Q: What does r2SCAN meta-GGA give for La6RuIr2Pd in R3?
A: The volume is 30.0 Å³/atom.

Task: estimate the r2SCAN meta-GGA result for Mn₄NiAl₅ in P4/mmm.
Answer: volume 13.4 Å³/atom

Task: estimate the r2SCAN meta-GGA result for Sr3Ca4Zn in P4/mmm.
Answer: volume 42.6 Å³/atom

Task: estimate the r2SCAN+rVV10 result for Ca3SnI8 in R-3m.
Answer: volume 40.4 Å³/atom